Computed values

- SrNiCuSi (strontium nickel copper silicide) in P-6m2, #187: r2SCAN meta-GGA density of states within about 0.2 eV of the Fermi level 0.445 states/eV per atom